Simulation summary

compound  functional  shortest Mg-Mg distance [Å]  shortest Mg-O distance [Å]  shortest O-O distance [Å]
the Σ7 (321)[-111] symmetric tilt grain boundary in rock-salt MgO  DFT (r2SCAN)  2.59  1.96  2.55